formula; case; functional; remark; standard Gibbs energy change at 25 °C [kJ mol⁻¹]
aqueous conversion of [Cu(C2H4NO2)(H2O)] (T-shaped, singlet, ligand bound by 1 O on N and 1 carbonyl O, protonated at amide N) to [Cu(C2H4NO2)(H2O)2] (T-shaped, singlet, ligand bound by 1 amide N, protonated at O on N); "balanced by liquid water; ligand, in any protonation state: acetohydroxamate"; ωB97M-V/SMD//B3LYP-D4 with 12 explicit outer waters and a learned potential's vibrations; "not checked against measurements; unsure by about 10 kJ/mol"; 8.0
the aqueous conversion of [Hf(C4H6NO4)(OH)3(H2O)2] (distorted octahedral, singlet, ligand bound by 1 carboxyl O, protonated at amine N) to [Hf(C4H5NO4)(OH)2(H2O)] (octahedral, singlet, ligand bound by 1 amine N and 2 carboxyl O); "balanced by liquid water; ligand, in any protonation state: L-aspartate"; ωB97M-V/SMD//B3LYP-D4 with no outer waters; not checked against measurements; -8.1
aqueous conversion of [La(NO3)(OH)(H2O)6]⁺ (square antiprismatic, singlet, ligand bound by 1 O) to [La(NO3)(OH)(H2O)5]⁺ (dodecahedral, singlet, ligand bound by 2 O); "balanced by liquid water; ligand, in any protonation state: nitrate"; ωB97M-V/SMD//B3LYP-D4 with 12 explicit outer waters and a learned potential's vibrations; "not checked against measurements; unsure by about 10 kJ/mol"; 18.0
aqueous conversion of [Co(SO4)2(H2O)4]⁻ (octahedral, singlet, ligand bound by 2 sulfuryl O) to [Co(SO4)2(H2O)3]⁻ (octahedral, singlet, ligand bound by 3 sulfuryl O); "balanced by liquid water; ligand, in any protonation state: sulfate"; LC-ωPBE-D3(BJ)/SMD//B3LYP-D4 with no outer waters; not checked against measurements; 0.4